r2SCAN+rVV10//rev-vdW-DF2 predicts that the reaction Al(hfac)* → Al* + hfac* on Ru(0001) (hfac: hexafluoroacetylacetonate) (remark: this method puts whole depositions too far uphill) has an energy change of the surface reaction, each species adsorbed on its own of 1.14 eV.